Simulation summary

MgY2Au in P4/mmm, (110) surface, 5.2 Å film by HISS+SOC → work function Φ 3.45 eV
Au1 Hf1 N1 (100) in I4/mmm, film thickness 5.8 Å by DFT-r2SCAN → work function Φ 3.96 eV